Calculated properties

The (10-10) surface of Ta2IrAl3 (P63/mmc) (13.3 Å film) was studied in r2SCAN+D3(BJ)-ATM+SOC, where its work function equals 4.03 eV.
Within LDA, In replacing Sn in SnCuCa (Pnma, orthorhombic) (sublattice concentration 1/8) (remark: doubtful: it includes the strain energy of another functional's geometry) is found to have a substitution energy of 0.52 eV.
Within r2SCAN, Sn replacing Ir in Ir₃Ca₅O₁₂ (P6̄2m, hexagonal) (sublattice concentration 1/6) is found to have a lattice constant a of 9.407 Å, a lattice constant c of 3.206 Å, a mean distance from the doped site to its 6 nearest neighbours of 2.086 Å and a change in volume per atom of 1.074 %.
the Ni₆Y₂B (111) surface (Fm3̄m, cubic) (film thickness 4.5 Å) was studied in r2SCAN+rVV10, where its surface energy equals 1.64 J/m2.
Within WC, S replacing N in P₄N₃Cl₁₁ (R3, rhombohedral) (sublattice concentration 1/6) is found to have a net spin moment of the cell of 1 μB and a largest spin moment on one atom of 0.198 μB.
A neutral Ge-site vacancy (5-fold site) in ordered SrMg₂Sn₀.₅Ge₁.₅ (P4̄m2, tetragonal) (simulation box of 30 atoms) was studied in r2SCAN+SOC, where its density of states within about 0.4 eV of the Fermi level equals 0.208 states/eV per atom.
the ZnMg₂SSe₂ (100) surface (Cmc2₁, orthorhombic) (film thickness 12.3 Å) was studied in rev-vdW-DF2, where its ionization energy equals 6.22 eV.
NiCu8 (I4/mmm) was studied in PBEsol, where its bulk modulus equals 176 GPa.
Within r2SCAN, the AuPdLaGe₂ (100) surface (P4/nmm, tetragonal) (film thickness 8.8 Å) is found to have a mean distance to the nearest neighbour of 2.668 Å, a distance between the film's outermost nuclei of 6.840 Å and a shortest distance between two atoms of 2.459 Å.
Within r2SCAN, Te replacing Br (site 2 of 3) in AuLa₄Br₅ (C2/m, monoclinic) (sublattice concentration 1/15) is found to have a lattice constant a of 19.42 Å, a lattice constant b of 4.363 Å, a lattice constant c of 8.833 Å, a mean distance from the doped site to its 3 nearest neighbours of 3.147 Å and a change in volume per atom of 2.777 %.
Within r2SCAN, Al₆CuLa₂Si₄ (R3̄m, rhombohedral) is found to have a lattice constant a of 4.169 Å, a lattice constant c of 52.65 Å, a density of 3.870 g/cm³, a mean distance to the nearest neighbour of 2.587 Å and a shortest distance between two atoms of 2.462 Å.
Within MS1, the Sn₃In (112̄0) surface (P6̄m2, hexagonal) (film thickness 9.9 Å) is found to have a work function of 4.00 eV.
the AlZn₄Cu₄ (110) surface (I4/mmm, tetragonal) (film thickness 11.0 Å) was studied in PBEsol (remark: doubtful), where its density of states within about 0.2 eV of the Fermi level equals 0.268 states/eV per atom.
A neutral vanadium-on-Mo antisite defect (next to 8 Mo) in Mo₈V (I4/mmm, tetragonal) (simulation box of 27 atoms) was studied in PBEsol, where its density of states within about 0.4 eV of the Fermi level equals 0.620 states/eV per atom.
Within r2SCAN+rVV10, the Ti₅CN₄ (110) surface (I4/mmm, tetragonal) (film thickness 4.2 Å) is found to have a surface energy of 1.91 J/m2.
Hg₃ZnCd₂S₅Te (P1, triclinic) was studied in HSE06, where its volume equals 26.2 Å³/atom.
The (110) surface of Ti4MoCo3 (P4/mmm) (4.3 Å film) was studied in PBEsol, where its surface energy equals 2.22 J/m2.
Cu substituting for Zn in CdSnZnO3 (P21/m) (1 in 4) was studied in M05-2X, where its theoretical widest gap near the Fermi level equals 4.633 eV, its theoretical gap between filled and empty levels equals 4.633 eV, its net spin moment of the cell equals 1 μB and its largest spin moment on one atom equals 0.807 μB.
Within MACE-MPA-0 (machine-learned potential), the VTiO₄ (001) surface (Pmma, orthorhombic) (film thickness 9.4 Å) is found to have a surface energy of 1.10 J/m2.
Within LDA, Ca₂SrTe₃ (Immm, orthorhombic) is found to have a bulk modulus of 43 GPa.
Na replacing Ca in V₂CaO₅ (P2₁/m, monoclinic) (sublattice concentration 1/4) was studied in SCAN+rVV10 (remark: doubtful), where its net spin moment of the cell equals 0.030 μB and its largest spin moment on one atom equals 0.981 μB.
Cd replacing Mn in MnLi₂Br₅ (Cm, monoclinic) (sublattice concentration 1/4) was studied in MGGAC, where its net spin moment of the cell equals 3 μB and its largest spin moment on one atom equals 3.959 μB.
Within HSE06, Ca replacing Ba in ZnSr₂Ba₂ (I4/mmm, tetragonal) (10% Ca substitution) is found to have a density of states within about 0.4 eV of the Fermi level of 0.950 states/eV per atom.
Within HSE06, the (001) surface of ullmannite-type IrSbSe (P213) (12.4 Å film) is found to have a theoretical smallest direct gap of 0.981 eV.
Within PBEsol, Se replacing Te (site 2 of 2) in Sn₂AsTe (P3̄m1, trigonal) (sublattice concentration 1/9) is found to have a substitution energy of -0.27 eV.
Within PBEsol, the Cd₃S₂Se (010) surface (Cc, monoclinic) (film thickness 3.6 Å) is found to have a surface energy of 0.30 J/m2.
Hg replacing In in InBa₃Se₄Cl (I4/mcm, tetragonal) (sublattice concentration 1/4) was studied in r2SCAN, where its theoretical widest gap near the Fermi level equals 2.769 eV and its theoretical gap between filled and empty levels equals 0.000 eV.
Within HSE12s, AlCu₃Ti₄ (P4mm, tetragonal) is found to have a density of states within about 0.4 eV of the Fermi level of 0.368 states/eV per atom.
O replacing S (site 2 of 2) in AlY₄S₃ (Cmmm, orthorhombic) (sublattice concentration 1/12) was studied in LDA, where its density of states within about 0.4 eV of the Fermi level equals 0.399 states/eV per atom.
Within r2SCAN, SrFeRhAs2 (I-4m2) is found to have a lattice constant a of 3.992 Å, a lattice constant c of 12.00 Å, a density of 6.878 g/cm³, a mean distance to the nearest neighbour of 2.560 Å and a shortest distance between two atoms of 2.374 Å.
A neutral H-site vacancy (next to 9 H and 3 Lu) in LuH₃ (P3̄c1, trigonal) (simulation box of 24 atoms) was studied in CAM-B3LYP (remark: doubtful: the moment doesn't fit the electron count, so bands are partly filled on this k-mesh), where its theoretical widest gap near the Fermi level equals 0.201 eV, its theoretical gap between filled and empty levels equals 0.000 eV, its net spin moment of the cell equals 0.750 μB and its largest spin moment on one atom equals 0.116 μB.
B replacing N (next to 2 Hf, 2 Ti and 2 V) in VTi₃Hf₂N₆ (Pm, monoclinic) (sublattice concentration 1/12) was studied in HSEsol, where its net spin moment of the cell equals 3.544 μB and its largest spin moment on one atom equals 1.443 μB.